SrPb$_2$Te$_3$ (space group C2/m, #12); GGA-PBEsol (remark: doubtful); electron band mass: 0.15 mₑ
MgZnGeSiO$_6$ (space group Cc, #9); vdW-DF-C09; electron band mass: 0.38 mₑ
boron monoselenide (space group P$\bar{3}$m1, #164), 2D slab, 2-layer; EV93; electron band mass: 0.38 mₑ
BaCuSbTe3 (space group P21/m); HSE06; electron band mass: 0.21 mₑ
CsAcS$_2$ (space group R3m, #160); r2SCAN+rVV10; electron band mass: 0.59 mₑ
MgZnS$_2$ (space group Cm, #8); HSE06; electron band mass: 0.23 mₑ
Cs5AgO2Te (space group P4/mmm); r²SCAN; electron band mass: 0.58 mₑ
AgGa$_2$AsSe$_2$ (space group I$\bar{4}$m2, #119); r2SCAN+D4; electron band mass: 0.06 mₑ
sodium antimony disulfide (space group C2/m, #12); PBEsol+D3; electron band mass: 0.23 mₑ
Pb$_2$SnS$_2$Se (space group P$\bar{3}$m1, #164); r²SCAN (remark: doubtful: the gap is so narrow that the bands may be inverted); electron band mass: 0.13 mₑ
Cs$_4$Co$_2$SeS$_3$F$_2$ (space group Cm, #8); r²SCAN (remark: doubtful); electron band mass: 1.22 mₑ
Ga$_2$Se$_5$ (space group C2/m, #12); rVV10; electron band mass: 0.17 mₑ